Computed values

Hf2Zr6ON (space group Fm-3m, No. 225) | PBEsol | volume 18.1 Å³ per atom
La2InGa (space group Fm-3m, No. 225) | r2SCAN+D3(BJ)-ATM | formation energy -0.61 eV per atom
Mg5ZnGa4 (space group P4/mmm), (110) surface, 9.3 Å film | HISS | computed band gap 0.00 eV
Ba6Mg2In (001) (space group Fmmm, No. 69), thickness t = 9.1 Å | PBEsol (remark: doubtful) | density of states within about 0.2 eV of the Fermi level 1.213 states/eV per atom